EV93 predicts that Cr3Mo3Ge2 (space group R32) (1 + 1 superlattice) has a D(E) averaged from about 0.4 eV below to about 0.4 eV above EF of 0.681 states/eV per atom.